{"formula": "4H-SiC", "sg": "P63mc", "case": "Fe on C's site, 4H polytype, quasi-cubic (k) C site, charge +1, 1 unpaired electron, Fe relaxed off the site, like an interstitial beside a vacancy, no free-carrier scattering, 1e20 defects/cm³, averaged over directions", "xc": "PBEsol (partly with r2SCAN force constants) + T-matrix and Boltzmann transport", "remark": "the same calculation in r2SCAN missed its lab check on dopants that give free carriers; the defect's scattering is probably a little low; leaves out scattering by the defect's spin or reorientation; may not be converged in the phonon mesh; from a small supercell, whose images affect the defect strongly", "lattice thermal conductivity (T = 300 K, boundary mean free path Λb = 20 nm) [W m-1 K-1]": 21.5, "lattice thermal conductivity (T = 300 K, boundary mean free path Λb = 100 nm) [W m-1 K-1]": 39.2, "lattice thermal conductivity (T = 300 K, boundary mean free path Λb = 1000 nm) [W m-1 K-1]": 57.9}
{"formula": "monoclinic Ga2O3", "case": "Pd incorporated on the Ga sublattice, octahedral Ga site, charge +1, no free-carrier scattering, averaged over directions", "xc": "r2SCAN + T-matrix and Boltzmann transport", "remark": "this method missed its lab check on dopants that give free carriers; the defect's scattering is probably a little low", "lattice thermal conductivity κL (300 K, 1e17 defects/cm³) [W m-1 K-1]": 18.7, "κph (T = 300 K, n_def = 1 × 10¹⁸ cm⁻³) [W m-1 K-1]": 18.7, "lattice heat conductivity for 1 × 10¹⁹ defects per cubic centimeter at 300 K [W m-1 K-1]": 18.6, "lattice thermal conductivity at 300 K for a defect concentration of 1 × 10²⁰ cm⁻³ [W m-1 K-1]": 17.7, "phonon thermal conductivity at 300 K and a defect density of 1 × 10²¹ cm⁻³ [W m-1 K-1]": 13.1}